Calculated properties

diamond cubic Si [Fd-3m], vacancy of Si next to interstitial H, charge 0, spin 1/2, about Cs symmetry, nucleus: Si with 4 Si at 2.36 Å, 3.8 Å from the atom with the most spin | HSE06 (remark: the isotropic part lacks core polarization) | ²⁹Si Fermi contact term -27.5 MHz | anisotropic part b of the silicon-29 hyperfine interaction (where A∥ = a + 2b) -4.80 MHz